First-principles data

KPdF3 (space group No. 221) | r²SCAN | distance to the next valence band of its spin: 0.00 eV
Rb3KRu2O8 (space group No. 164) | r²SCAN | distance to the next valence band of its spin: 0.00 eV
YAcNpO6 (space group No. 163) | r²SCAN | distance to the next valence band of its spin: 0.00 eV | distance to the valence top of the other spin: 0.70 eV
LiSr2PuSe4 (space group No. 10) | r²SCAN+rVV10 | distance to the next valence band of its spin: 0.00 eV
PuH2Br6 (space group C2/c) | r²SCAN+rVV10 | distance to the next valence band of its spin: 0.00 eV
NaCoInF6 (space group P-31c) | r²SCAN+U | distance to the next valence band of its spin: 0.00 eV | distance to the valence top of the other spin: 0.86 eV
Bi3CmS6 (space group P21/m) | r²SCAN+rVV10 | distance to the next valence band of its spin: 0.07 eV
TlHg2UBr6 (space group No. 225) | r²SCAN+U | distance to the next valence band of its spin: 0.00 eV